{"formula": "TiNb2Sn", "sg": "Ama2", "xc": "DFT-LDA", "DOS near EF (about ±0.2 eV) [states/eV per atom]": 1.569}
{"formula": "MgIn2P2", "sg": "R-3m", "xc": "DFT (r2SCAN)", "DOS near EF (about ±0.2 eV) [states/eV per atom]": 0.049}
{"formula": "WC-type NbN", "sg": "P-6m2", "case": "+3% shear strain between [11-20] and [1-100]", "xc": "hybrid DFT (HSE06)", "DOS near EF (about ±0.2 eV) [states/eV per atom]": 0.030, "ΔE vs. the undeformed cell [meV per atom]": 6.571, "σ_shear [GPa]": 6.656}
{"formula": "InLaPt4", "sg": "F-43m", "xc": "DFT (PBEsol)", "DOS near EF (about ±0.2 eV) [states/eV per atom]": 0.474, "Drude ħω_p (rms average over x, y and z) [eV]": 3.248, "orientationally averaged ρλ figure of merit [10⁻¹⁶ Ω m²]": 18.37}
{"formula": "VWSe2Te2", "sg": "P-6m2", "xc": "DFT (PBEsol)", "DOS near EF (about ±0.2 eV) [states/eV per atom]": 0.259, "spin polarisation in the vicinity of the Fermi level [%]": -14.55, "highest spin magnetic moment among all atomic sites [μB]": 1.171}
{"formula": "MgLa2", "sg": "Cmcm", "case": "+0.5% biaxial strain in the (001) plane", "xc": "AM05", "DOS near EF (about ±0.2 eV) [states/eV per atom]": 1.183}
{"formula": "PtBiTe", "sg": "Pmn21", "case": "+2.4% uniaxial strain along [001], other dimensions held", "xc": "DFT-LDA", "DOS near EF (about ±0.2 eV) [states/eV per atom]": 0.542}
{"formula": "ZrCoNi4", "sg": "F-43m", "case": "at 2.5 GPa", "xc": "DFT (r2SCAN)", "DOS near EF (about ±0.2 eV) [states/eV per atom]": 0.648, "spin polarisation in the vicinity of the Fermi level [%]": -45.59, "highest spin magnetic moment among all atomic sites [μB]": 1.835}